First-principles data

1. Ag diffusion along the Σ5 (310)[001] symmetric tilt grain boundary in bcc Mo: r2SCAN meta-GGA (remark: this method missed its lab check) Em of the Ag interstitial/interstitialcy along [001] 0.66 eV, Em of the Ag interstitial/interstitialcy along [1-30] 0.89 eV